Relaxed structures from a DFT study of Al on Ge's site in GeO2 (P3121)

They can include metastable forms and reference structures, such as a clean host or a free molecule. Learned potentials proposed many of the starting structures, and made any amorphous part.

The perfect supercell (42 Ge and 84 O atoms), relaxed in HSE06:
126
Lattice="-2.4936 4.3191 -11.3491 12.4682 -4.3191 0 -9.9746 -8.6383 0" pbc="T T T"
O -9.224 -4.734 -10.829
O -4.237 -4.734 -10.829
O 0.75 -4.734 -10.829
O -6.731 -0.415 -10.829
O -1.744 -0.415 -10.829
O 3.244 -0.415 -10.829
O 8.231 -0.415 -10.829
O -3.756 -7.336 -9.977
O 1.231 -7.336 -9.977
O -6.25 -3.017 -9.977
O -1.263 -3.017 -9.977
O 3.725 -3.017 -9.977
O -3.756 1.302 -9.977
O 1.231 1.302 -9.977
Ge -10.214 -4.319 -9.458
Ge -5.227 -4.319 -9.458
Ge -0.24 -4.319 -9.458
Ge 4.748 -4.319 -9.458
Ge -2.733 0 -9.458
Ge 2.254 0 -9.458
Ge 7.241 0 -9.458
O -6.25 -5.622 -8.938
O -1.263 -5.622 -8.938
O 3.725 -5.622 -8.938
O -3.756 -1.302 -8.938
O 1.231 -1.302 -8.938
O 6.218 -1.302 -8.938
O -1.263 3.017 -8.938
O -1.744 -8.223 -8.086
O -9.225 -3.904 -8.086
O -4.237 -3.904 -8.086
O 0.75 -3.904 -8.086
O 5.737 -3.904 -8.086
O -1.744 0.415 -8.086
O 3.244 0.415 -8.086
Ge -6.114 -6.686 -7.566
Ge -1.127 -6.686 -7.566
Ge 3.86 -6.686 -7.566
Ge -3.621 -2.367 -7.566
Ge 1.367 -2.367 -7.566
Ge 6.354 -2.367 -7.566
Ge -1.127 1.952 -7.566
O -4.475 -6.921 -7.047
O 0.512 -6.921 -7.047
O -6.968 -2.601 -7.047
O -1.981 -2.601 -7.047
O 3.006 -2.601 -7.047
O 7.993 -2.601 -7.047
O 0.512 1.718 -7.047
O 0.512 -10.356 -6.194
O -6.968 -6.037 -6.194
O -1.981 -6.037 -6.194
O 3.006 -6.037 -6.194
O -4.475 -1.718 -6.194
O 0.512 -1.718 -6.194
O 5.5 -1.718 -6.194
Ge -8.608 -6.271 -5.675
Ge -3.621 -6.271 -5.675
Ge 1.367 -6.271 -5.675
Ge 6.354 -6.271 -5.675
Ge -1.127 -1.952 -5.675
Ge 3.86 -1.952 -5.675
Ge 8.848 -1.952 -5.675
O -1.744 -9.053 -5.155
O 3.244 -9.053 -5.155
O -4.237 -4.734 -5.155
O 0.75 -4.734 -5.155
O 5.737 -4.734 -5.155
O -1.744 -0.415 -5.155
O 3.244 -0.415 -5.155
O -8.744 -7.336 -4.303
O -3.756 -7.336 -4.303
O 1.231 -7.336 -4.303
O -6.25 -3.017 -4.303
O -1.263 -3.017 -4.303
O 3.725 -3.017 -4.303
O 8.712 -3.017 -4.303
Ge -2.733 -8.638 -3.783
Ge 2.254 -8.638 -3.783
Ge -5.227 -4.319 -3.783
Ge -0.24 -4.319 -3.783
Ge 4.748 -4.319 -3.783
Ge 9.735 -4.319 -3.783
Ge 2.254 0 -3.783
O 1.231 -9.941 -3.263
O -6.25 -5.622 -3.263
O -1.263 -5.622 -3.263
O 3.725 -5.622 -3.263
O 8.712 -5.622 -3.263
O 1.231 -1.302 -3.263
O 6.218 -1.302 -3.263
O -6.731 -8.223 -2.411
O -1.744 -8.223 -2.411
O 3.244 -8.223 -2.411
O -4.237 -3.904 -2.411
O 0.75 -3.904 -2.411
O 5.737 -3.904 -2.411
O 10.725 -3.904 -2.411
Ge 1.367 -11.005 -1.892
Ge -6.114 -6.686 -1.892
Ge -1.127 -6.686 -1.892
Ge 3.86 -6.686 -1.892
Ge -3.621 -2.367 -1.892
Ge 1.367 -2.367 -1.892
Ge 6.354 -2.367 -1.892
O 3.006 -11.24 -1.372
O -4.475 -6.921 -1.372
O 0.512 -6.921 -1.372
O 5.5 -6.921 -1.372
O -1.981 -2.601 -1.372
O 3.006 -2.601 -1.372
O 7.993 -2.601 -1.372
O -4.475 -10.356 -0.519
O 0.512 -10.356 -0.519
O -6.968 -6.037 -0.519
O -1.981 -6.037 -0.519
O 3.006 -6.037 -0.519
O 7.993 -6.037 -0.519
O 0.512 -1.718 -0.519
Ge -1.127 -10.59 0
Ge 3.86 -10.59 0
Ge -3.621 -6.271 0
Ge 1.367 -6.271 0
Ge 6.354 -6.271 0
Ge -1.127 -1.952 0
Ge 3.86 -1.952 0

A periodic cell (1 Al, 41 Ge and 84 O atoms, net moment 1 μB), relaxed in HSE06:
126
Lattice="-2.4936 4.3191 -11.3491 12.4682 -4.3191 0 -9.9746 -8.6383 0" pbc="T T T"
Ge -3.63 -6.256 -11.336
Ge 1.369 -6.275 -11.346
Ge -1.121 -1.963 -11.338
Ge 3.823 -1.959 -11.328
Al -3.508 2.512 -11.246
O -9.212 -4.735 -10.837
O -4.251 -4.709 -10.841
O 0.758 -4.737 -10.826
O -6.747 -0.414 -10.849
O -1.727 -0.428 -10.821
O 3.227 -0.416 -10.823
O 8.226 -0.339 -10.782
O -3.776 1.273 -10.073
O 1.242 -7.336 -9.973
O -6.248 -3.001 -9.969
O -1.256 -3.029 -9.967
O 3.708 -3.033 -9.969
O 1.222 1.308 -9.978
O -3.798 -7.286 -9.945
Ge -10.209 -4.328 -9.469
Ge -5.226 -4.309 -9.454
Ge -0.231 -4.329 -9.451
Ge 4.752 -4.326 -9.458
Ge -2.773 0.002 -9.492
Ge 7.221 0.044 -9.454
Ge 2.241 0.01 -9.448
O -1.275 3.013 -8.962
O -6.257 -5.604 -8.933
O -1.252 -5.63 -8.93
O 3.738 -5.633 -8.934
O -3.754 -1.328 -8.949
O 1.231 -1.303 -8.933
O 6.185 -1.265 -8.94
O -9.224 -3.92 -8.09
O -4.233 -3.909 -8.079
O 0.767 -3.913 -8.084
O 5.752 -3.895 -8.103
O -1.793 0.423 -8.105
O 3.238 0.427 -8.085
O -1.809 -8.204 -8.032
Ge -6.118 -6.674 -7.567
Ge 3.863 -6.705 -7.567
Ge -3.61 -2.371 -7.565
Ge 1.378 -2.374 -7.566
Ge 6.356 -2.346 -7.592
Ge -1.147 1.945 -7.587
Ge -1.136 -6.685 -7.55
O 7.999 -2.582 -7.075
O 0.494 1.708 -7.066
O -4.484 -6.913 -7.037
O 0.505 -6.938 -7.039
O -6.967 -2.622 -7.039
O -1.979 -2.617 -7.02
O 3.02 -2.598 -7.05
O 0.51 -10.357 -6.204
O 3.008 -6.056 -6.196
O -6.987 -6.029 -6.201
O -1.98 -6.01 -6.181
O -4.471 -1.719 -6.195
O 0.521 -1.726 -6.195
O 5.522 -1.732 -6.192
Ge -8.627 -6.283 -5.692
Ge -3.617 -6.27 -5.673
Ge 1.368 -6.284 -5.676
Ge 6.358 -6.274 -5.679
Ge -1.111 -1.962 -5.661
Ge 3.879 -1.948 -5.68
Ge 8.842 -1.947 -5.692
O 3.222 -9.069 -5.163
O 0.754 -4.741 -5.168
O 5.738 -4.74 -5.16
O -1.72 -0.414 -5.155
O 3.284 -0.398 -5.174
O -1.736 -9.054 -5.144
O -4.238 -4.734 -5.149
O -8.747 -7.354 -4.325
O -3.751 -7.333 -4.299
O 1.231 -7.338 -4.295
O -6.232 -3.002 -4.287
O -1.231 -3.002 -4.263
O 3.739 -3.013 -4.308
O 8.708 -3.03 -4.326
Ge 2.245 -8.652 -3.783
Ge -2.731 -8.637 -3.778
Ge -5.24 -4.334 -3.789
Ge -0.205 -4.325 -3.777
Ge 4.755 -4.317 -3.785
Ge 9.763 -4.295 -3.794
Ge 2.269 -0.009 -3.813
O 1.224 -9.953 -3.255
O -6.258 -5.628 -3.259
O -1.245 -5.615 -3.256
O 3.73 -5.619 -3.263
O 8.777 -5.636 -3.263
O 1.289 -1.353 -3.337
O 6.221 -1.301 -3.257
O -6.74 -8.23 -2.422
O -1.742 -8.219 -2.407
O 3.251 -8.232 -2.424
O -4.241 -3.915 -2.409
O 0.786 -3.912 -2.413
O 5.764 -3.911 -2.422
O 10.724 -3.906 -2.4
Ge 1.361 -11.003 -1.868
Ge -6.119 -6.701 -1.89
Ge -1.119 -6.685 -1.887
Ge 3.856 -6.693 -1.899
Ge -3.707 -2.361 -1.894
Ge 1.398 -2.357 -1.91
Ge 6.363 -2.37 -1.889
O 3.005 -11.232 -1.37
O -4.478 -6.93 -1.374
O 0.514 -6.935 -1.358
O 5.499 -6.922 -1.374
O 3.041 -2.614 -1.391
O 8.004 -2.598 -1.371
O -2.012 -2.603 -1.265
O 0.515 -1.648 -0.631
O -4.46 -10.369 -0.51
O 0.504 -10.336 -0.51
O 3.012 -6.058 -0.517
O -6.966 -6.044 -0.52
O -1.991 -6.016 -0.534
O 7.965 -6.037 -0.508
Ge -3.624 -6.273 -0.004
Ge 3.866 -1.957 -0.01

A periodic cell (1 Al, 41 Ge and 84 O atoms, charge +1, net moment 2 μB), relaxed in HSE06:
126
Lattice="-2.4936 4.3191 -11.3491 12.4682 -4.3191 0 -9.9746 -8.6383 0" pbc="T T T"
Ge 1.413 2.37 -11.308
O -9.243 -4.743 -10.853
O -4.226 -4.713 -10.816
O 0.745 -4.737 -10.834
O -6.722 -0.404 -10.832
O -1.733 -0.401 -10.825
O 3.244 -0.411 -10.826
O 8.261 -0.446 -10.691
O -3.823 -7.363 -10.055
O 1.216 -7.359 -9.993
O -6.255 -3.011 -9.979
O -1.267 -3.008 -9.98
O 3.735 -3.004 -9.972
O -3.655 1.321 -9.934
O 1.268 1.317 -9.939
Ge -10.203 -4.316 -9.458
Ge -0.242 -4.307 -9.466
Ge 4.743 -4.321 -9.466
Ge -5.232 -4.305 -9.447
Ge -2.703 -0.017 -9.417
Ge 2.272 -0.012 -9.438
Ge 7.105 0.06 -9.325
O 3.717 -5.623 -8.952
O -1.234 2.986 -8.98
O -6.247 -5.623 -8.946
O -1.267 -5.614 -8.944
O -3.737 -1.32 -8.93
O 1.238 -1.303 -8.92
O 6.168 -1.302 -8.882
O -1.728 -8.197 -8.097
O -9.218 -3.903 -8.09
O -4.243 -3.909 -8.071
O 0.741 -3.907 -8.086
O 5.74 -3.925 -8.09
O -1.696 0.387 -8.054
O 3.279 0.405 -8.079
Ge -6.106 -6.683 -7.57
Ge 3.869 -6.68 -7.576
Ge -1.105 -6.645 -7.557
Ge 1.362 -2.375 -7.553
Ge -1.107 1.948 -7.577
Ge -3.623 -2.374 -7.549
Ge 6.339 -2.407 -7.521
O -4.448 -6.915 -7.08
O 0.526 -6.931 -7.056
O -6.96 -2.595 -7.063
O 0.534 1.74 -7.053
O -1.984 -2.606 -7.026
O 3 -2.622 -7.027
O 7.994 -2.589 -7.046
O 0.519 -10.328 -6.229
O -6.945 -6.044 -6.185
O -1.975 -6.025 -6.189
O 3.018 -6.034 -6.2
O 5.489 -1.753 -6.155
O -4.48 -1.707 -6.188
O 0.517 -1.725 -6.175
Ge -8.594 -6.251 -5.679
Ge -3.622 -6.263 -5.684
Ge 1.383 -6.28 -5.682
Ge 6.346 -6.266 -5.68
Ge 3.842 -1.971 -5.652
Ge -1.129 -1.942 -5.664
Ge 8.864 -1.932 -5.683
O -1.743 -9.034 -5.174
O 3.259 -9.036 -5.155
O -4.253 -4.732 -5.17
O 0.737 -4.746 -5.184
O 5.716 -4.729 -5.165
O 3.237 -0.422 -5.152
O -1.726 -0.404 -5.125
O -8.746 -7.319 -4.304
O -3.761 -7.331 -4.318
O 1.238 -7.332 -4.304
O -6.275 -3.019 -4.316
O -1.255 -3.011 -4.291
O 3.695 -3.018 -4.261
O 8.733 -2.982 -4.304
Ge -2.733 -8.63 -3.798
Ge 2.266 -8.631 -3.783
Ge -5.251 -4.322 -3.8
Ge -0.263 -4.347 -3.82
Ge 4.742 -4.329 -3.779
Ge 9.723 -4.305 -3.776
Ge 2.272 0.042 -3.787
O 1.236 -9.936 -3.271
O -6.261 -5.632 -3.271
O -1.278 -5.63 -3.264
O 3.718 -5.625 -3.254
O 8.658 -5.586 -3.29
O 6.208 -1.291 -3.287
O 1.236 -1.269 -3.239
O 0.773 -3.945 -2.454
O -6.723 -8.222 -2.404
O -1.749 -8.228 -2.415
O 3.245 -8.23 -2.401
O -4.266 -3.894 -2.429
O 5.736 -3.898 -2.414
O 10.69 -3.895 -2.374
Ge 1.487 -2.452 -2.016
Ge 1.368 -10.992 -1.9
Ge -6.107 -6.677 -1.887
Ge -1.13 -6.693 -1.889
Ge 3.864 -6.693 -1.883
Ge 6.354 -2.356 -1.921
Ge -3.655 -2.349 -1.935
O 2.998 -11.261 -1.364
O -4.468 -6.911 -1.374
O 0.513 -6.913 -1.375
O 5.507 -6.918 -1.372
O 7.999 -2.569 -1.408
O -2.02 -2.506 -1.418
O 3.018 -2.674 -1.294
O 0.47 -1.704 -0.649
O 0.521 -10.376 -0.501
O -4.459 -10.338 -0.538
O -6.969 -6.038 -0.516
O -1.976 -6.029 -0.52
O 3.01 -6.037 -0.515
O 7.998 -6.022 -0.526
Ge 3.86 -10.591 -0.001
Ge -1.138 -10.549 -0.038
Ge -3.616 -6.263 0
Ge 1.368 -6.263 -0.002
Ge 6.357 -6.265 -0.001
Al -1.211 -2.09 -0.002

A periodic cell (1 Al, 41 Ge and 84 O atoms, net moment 1 μB), relaxed in HSE06:
126
Lattice="-2.4936 4.3191 -11.3491 12.4682 -4.3191 0 -9.9746 -8.6383 0" pbc="T T T"
Ge -3.625 -6.265 -11.333
Ge 1.358 -6.284 -11.346
Ge -1.118 -1.96 -11.342
Ge -6.112 -1.947 -11.339
Al -3.777 2.383 -11.323
Ge 1.4 2.361 -11.314
O -9.24 -4.749 -10.844
O -4.254 -4.72 -10.842
O 0.743 -4.747 -10.829
O -6.727 -0.41 -10.823
O -1.704 -0.413 -10.825
O 3.244 -0.42 -10.838
O 8.199 -0.377 -10.814
O 1.24 -7.345 -9.97
O -6.262 -3.017 -9.973
O -1.26 -3.026 -9.973
O 3.725 -3.01 -9.987
O -3.656 1.327 -9.987
O -3.783 -7.288 -9.937
O 1.268 1.304 -9.946
Ge -5.231 -4.317 -9.458
Ge -0.24 -4.329 -9.452
Ge 4.748 -4.306 -9.456
Ge -2.723 0.004 -9.461
Ge 7.235 0.032 -9.463
Ge -10.202 -4.322 -9.449
Ge 2.282 -0.018 -9.446
O -3.737 -1.318 -8.955
O -1.223 2.982 -8.962
O -6.257 -5.619 -8.934
O -1.262 -5.627 -8.927
O 3.722 -5.609 -8.937
O 1.246 -1.308 -8.924
O 6.195 -1.268 -8.928
O -1.783 -8.212 -8.051
O -9.205 -3.903 -8.089
O -4.242 -3.907 -8.085
O 0.757 -3.913 -8.085
O 5.734 -3.884 -8.085
O -1.721 0.381 -8.077
O 3.272 0.403 -8.078
Ge -6.102 -6.688 -7.566
Ge -1.135 -6.69 -7.552
Ge 3.867 -6.677 -7.571
Ge -3.617 -2.369 -7.576
Ge 1.371 -2.379 -7.557
Ge 6.351 -2.341 -7.573
Ge -1.122 1.927 -7.575
O -6.961 -2.586 -7.059
O 7.988 -2.591 -7.05
O -4.467 -6.915 -7.039
O 0.51 -6.938 -7.047
O -1.982 -2.616 -7.046
O 3.008 -2.621 -7.03
O 0.517 1.705 -7.043
O 0.516 -10.352 -6.217
O -6.964 -6.049 -6.192
O -1.973 -6.021 -6.175
O 3.007 -6.045 -6.195
O -4.471 -1.712 -6.205
O 0.516 -1.735 -6.182
O 5.5 -1.722 -6.178
Ge -8.607 -6.271 -5.679
Ge -3.615 -6.266 -5.666
Ge 1.368 -6.29 -5.679
Ge 6.36 -6.266 -5.681
Ge -1.132 -1.956 -5.68
Ge 3.864 -1.965 -5.664
Ge 8.853 -1.944 -5.687
O 3.241 -9.057 -5.158
O -1.726 -9.044 -5.153
O 0.74 -4.754 -5.166
O -4.244 -4.733 -5.154
O 5.733 -4.733 -5.156
O -1.737 -0.419 -5.153
O 3.229 -0.432 -5.147
O -8.744 -7.331 -4.297
O -3.753 -7.339 -4.299
O 1.234 -7.343 -4.299
O -6.268 -3.023 -4.322
O -1.259 -3.022 -4.305
O 3.721 -3.016 -4.276
O 8.718 -3.008 -4.314
Ge -2.724 -8.64 -3.785
Ge 2.254 -8.65 -3.781
Ge -5.242 -4.319 -3.788
Ge -0.265 -4.347 -3.807
Ge 4.752 -4.329 -3.777
Ge 9.723 -4.323 -3.791
Ge 2.267 0.024 -3.777
O 1.236 -9.953 -3.259
O -6.26 -5.63 -3.269
O -1.276 -5.636 -3.253
O 3.72 -5.622 -3.255
O 8.683 -5.619 -3.295
O 6.229 -1.309 -3.27
O 1.226 -1.272 -3.216
O -6.717 -8.226 -2.405
O -1.742 -8.232 -2.405
O 3.25 -8.236 -2.414
O -4.263 -3.904 -2.418
O 0.773 -3.945 -2.448
O 5.738 -3.906 -2.406
O 10.715 -3.909 -2.419
Ge 1.442 -2.443 -1.969
Ge 1.35 -11.016 -1.882
Ge -6.109 -6.678 -1.887
Ge -1.127 -6.699 -1.877
Ge 3.865 -6.7 -1.892
Ge -3.603 -2.37 -1.923
Ge 6.371 -2.372 -1.898
O 2.989 -11.273 -1.355
O -4.472 -6.912 -1.366
O 0.516 -6.92 -1.368
O 5.505 -6.929 -1.383
O -1.984 -2.566 -1.409
O 8.001 -2.608 -1.363
O 3.004 -2.672 -1.301
O 0.473 -1.7 -0.596
O -4.47 -10.345 -0.537
O 0.502 -10.339 -0.52
O 3.016 -6.057 -0.516
O -6.979 -6.043 -0.521
O -1.978 -6.043 -0.508
O 7.996 -6.038 -0.547
Ge 6.368 -6.273 -0.017

A periodic cell (1 Al, 41 Ge and 84 O atoms, charge +1, net moment 2 μB), relaxed in HSE06:
126
Lattice="-2.4936 4.3191 -11.3491 12.4682 -4.3191 0 -9.9746 -8.6383 0" pbc="T T T"
Ge -6.114 -1.948 -11.337
Ge 1.42 2.365 -11.31
O -9.249 -4.751 -10.861
O -4.238 -4.721 -10.832
O 0.724 -4.73 -10.837
O -6.706 -0.404 -10.811
O -1.717 -0.429 -10.844
O 3.242 -0.418 -10.83
O 8.32 -0.403 -10.65
O -3.676 1.237 -10.126
O -3.789 -7.323 -9.98
O 1.228 -7.331 -9.988
O -6.255 -3.017 -9.969
O -1.258 -3.001 -9.967
O 3.727 -3.013 -9.977
O 1.26 1.306 -9.946
Ge -10.213 -4.305 -9.476
Ge -5.234 -4.325 -9.46
Ge 4.748 -4.315 -9.453
Ge -0.246 -4.322 -9.448
Ge -2.647 -0.114 -9.424
Ge 2.279 -0.013 -9.438
Ge 7.218 0.047 -9.4
O -1.256 2.991 -9.004
O -6.259 -5.627 -8.943
O -1.276 -5.613 -8.922
O 3.728 -5.625 -8.946
O -3.758 -1.32 -8.923
O 1.234 -1.297 -8.918
O 6.202 -1.287 -8.926
O -9.234 -3.912 -8.096
O -4.244 -3.92 -8.082
O 0.753 -3.908 -8.084
O 5.742 -3.897 -8.084
O 3.269 0.406 -8.07
O -1.764 0.453 -8.068
O -1.831 -8.176 -7.988
Ge -6.103 -6.684 -7.565
Ge 3.857 -6.69 -7.575
Ge 1.373 -2.376 -7.556
Ge 6.337 -2.354 -7.558
Ge -1.117 1.999 -7.573
Ge -1.147 -6.652 -7.528
Ge -3.642 -2.395 -7.533
O -6.974 -2.608 -7.051
O 8.002 -2.566 -7.088
O 0.513 1.738 -7.06
O -4.463 -6.9 -7.045
O 0.498 -6.927 -7.046
O -1.988 -2.578 -7.044
O 3.011 -2.613 -7.028
O 0.507 -10.311 -6.22
O -6.964 -6.034 -6.194
O -1.981 -5.972 -6.157
O 3.004 -6.044 -6.202
O -4.497 -1.712 -6.187
O 0.517 -1.729 -6.182
O 5.505 -1.737 -6.159
Ge 1.367 -6.284 -5.683
Ge 6.327 -6.267 -5.671
Ge -8.606 -6.249 -5.686
Ge -3.625 -6.247 -5.664
Ge 3.86 -1.959 -5.657
Ge -1.125 -1.948 -5.666
Ge 8.844 -1.934 -5.691
O -1.745 -9.044 -5.151
O 3.234 -9.039 -5.166
O -4.265 -4.715 -5.159
O 0.741 -4.744 -5.173
O 5.713 -4.723 -5.165
O 3.25 -0.409 -5.159
O -1.724 -0.408 -5.141
O -8.752 -7.322 -4.316
O -3.762 -7.322 -4.299
O 1.229 -7.33 -4.297
O -6.281 -3.006 -4.295
O -1.255 -3.013 -4.291
O 3.705 -3.003 -4.261
O 8.719 -3.014 -4.329
Ge -2.745 -8.631 -3.787
Ge 2.25 -8.636 -3.785
Ge -0.263 -4.351 -3.814
Ge -5.258 -4.314 -3.787
Ge 4.748 -4.316 -3.776
Ge 9.731 -4.315 -3.783
Ge 2.282 0.054 -3.798
O 1.232 -9.946 -3.271
O -6.269 -5.628 -3.269
O 3.721 -5.614 -3.257
O 8.708 -5.624 -3.28
O 1.251 -1.269 -3.258
O 6.208 -1.299 -3.27
O -1.283 -5.622 -3.243
O 0.781 -3.943 -2.453
O -6.727 -8.214 -2.404
O -1.761 -8.228 -2.404
O 3.248 -8.231 -2.415
O -4.265 -3.913 -2.414
O 5.745 -3.901 -2.41
O 10.711 -3.908 -2.391
Ge 1.519 -2.456 -2.042
Ge 1.358 -10.997 -1.89
Ge -6.111 -6.67 -1.883
Ge -1.141 -6.699 -1.88
Ge 3.88 -6.698 -1.903
Ge -3.633 -2.38 -1.913
Ge 6.373 -2.364 -1.904
O 2.996 -11.259 -1.369
O -4.474 -6.907 -1.364
O 0.509 -6.932 -1.383
O 5.515 -6.925 -1.377
O -1.998 -2.583 -1.373
O 8.011 -2.591 -1.386
O 3.041 -2.687 -1.305
O 0.53 -1.645 -0.691
O 0.515 -10.351 -0.511
O -4.45 -10.342 -0.526
O -6.976 -6.025 -0.517
O -1.973 -6.038 -0.499
O 3.02 -6.047 -0.53
O 8.001 -6.035 -0.531
Al -1.204 -1.821 -0.082
Ge -1.129 -10.58 0
Ge 3.849 -10.578 -0.008
Ge 1.39 -6.311 -0.025
Ge 6.365 -6.27 -0.002

The perfect supercell (42 Ge and 84 O atoms), relaxed in DD-r2SCAN:
126
Lattice="-2.4936 4.3191 -11.3491 12.4682 -4.3191 0 -9.9746 -8.6383 0" pbc="T T T"
O -9.226 -4.765 -10.809
O -4.238 -4.765 -10.809
O 0.749 -4.765 -10.809
O -6.732 -0.446 -10.809
O -1.745 -0.446 -10.809
O 3.242 -0.446 -10.809
O 8.23 -0.446 -10.809
O -3.729 -7.35 -9.998
O 1.258 -7.35 -9.998
O -6.223 -3.031 -9.998
O -1.236 -3.031 -9.998
O 3.752 -3.031 -9.998
O -3.729 1.288 -9.998
O 1.258 1.288 -9.998
Ge -10.205 -4.319 -9.458
Ge -5.217 -4.319 -9.458
Ge -0.23 -4.319 -9.458
Ge 4.757 -4.319 -9.458
Ge -2.724 0 -9.458
Ge 2.264 0 -9.458
Ge 7.251 0 -9.458
O -6.223 -5.607 -8.917
O -1.236 -5.607 -8.917
O 3.752 -5.607 -8.917
O -3.729 -1.288 -8.917
O 1.258 -1.288 -8.917
O 6.245 -1.288 -8.917
O -1.236 3.031 -8.917
O -1.745 -8.193 -8.106
O -9.226 -3.874 -8.106
O -4.239 -3.874 -8.106
O 0.749 -3.874 -8.106
O 5.736 -3.874 -8.106
O -1.745 0.446 -8.106
O 3.242 0.446 -8.106
Ge -6.119 -6.678 -7.566
Ge -1.132 -6.678 -7.566
Ge 3.855 -6.678 -7.566
Ge -3.625 -2.359 -7.566
Ge 1.362 -2.359 -7.566
Ge 6.349 -2.359 -7.566
Ge -1.132 1.96 -7.566
O -4.501 -6.904 -7.026
O 0.487 -6.904 -7.026
O -6.994 -2.585 -7.026
O -2.007 -2.585 -7.026
O 2.98 -2.585 -7.026
O 7.968 -2.585 -7.026
O 0.487 1.734 -7.026
O -6.994 -6.053 -6.215
O -2.007 -6.053 -6.215
O 2.98 -6.053 -6.215
O -4.501 -1.734 -6.215
O 0.487 -1.734 -6.215
O 5.474 -1.734 -6.215
O 10.461 -1.734 -6.215
Ge -8.613 -6.28 -5.675
Ge -3.625 -6.28 -5.675
Ge 1.362 -6.28 -5.675
Ge 6.349 -6.28 -5.675
Ge -1.132 -1.96 -5.675
Ge 3.855 -1.96 -5.675
Ge 8.843 -1.96 -5.675
O -1.745 -9.084 -5.134
O 3.242 -9.084 -5.134
O -4.238 -4.765 -5.134
O 0.749 -4.765 -5.134
O 5.736 -4.765 -5.134
O -1.745 -0.446 -5.134
O 3.242 -0.446 -5.134
O -8.717 -7.35 -4.323
O -3.729 -7.35 -4.323
O 1.258 -7.35 -4.323
O -6.223 -3.031 -4.323
O -1.236 -3.031 -4.323
O 3.752 -3.031 -4.323
O 8.739 -3.031 -4.323
Ge -2.724 -8.638 -3.783
Ge 2.264 -8.638 -3.783
Ge -5.217 -4.319 -3.783
Ge -0.23 -4.319 -3.783
Ge 4.757 -4.319 -3.783
Ge 9.745 -4.319 -3.783
Ge 2.264 0 -3.783
O 1.258 -9.927 -3.243
O -6.223 -5.607 -3.243
O -1.236 -5.607 -3.243
O 3.752 -5.607 -3.243
O 8.739 -5.607 -3.243
O 1.258 -1.288 -3.243
O 6.245 -1.288 -3.243
O -6.732 -8.193 -2.432
O -1.745 -8.193 -2.432
O 3.242 -8.193 -2.432
O -4.239 -3.874 -2.432
O 0.749 -3.874 -2.432
O 5.736 -3.874 -2.432
O 10.723 -3.874 -2.432
Ge 1.362 -10.997 -1.892
Ge -6.119 -6.678 -1.892
Ge -1.132 -6.678 -1.892
Ge 3.855 -6.678 -1.892
Ge -3.625 -2.359 -1.892
Ge 1.362 -2.359 -1.892
Ge 6.349 -2.359 -1.892
O 2.98 -11.223 -1.352
O -4.501 -6.904 -1.352
O 0.487 -6.904 -1.352
O 5.474 -6.904 -1.352
O -2.007 -2.585 -1.352
O 2.98 -2.585 -1.352
O 7.968 -2.585 -1.352
O 0.487 -10.372 -0.54
O -6.994 -6.053 -0.54
O -2.007 -6.053 -0.54
O 2.98 -6.053 -0.54
O 7.968 -6.053 -0.54
O 0.487 -1.734 -0.54
O 5.474 -1.734 -0.54
Ge -1.132 -10.599 0
Ge 3.855 -10.599 0
Ge -3.625 -6.28 0
Ge 1.362 -6.28 0
Ge 6.349 -6.28 0
Ge -1.132 -1.96 0
Ge 3.855 -1.96 0
